Mg2STe in P4/mmm / revTPSS / volume per atom 22 Å³/atom
ordered Zr₀.₂₅Ti₀.₇₅O₂ in P4̄m2 / PBEsol / directionally averaged hole effective mass (harmonic mean) 2.086 m_e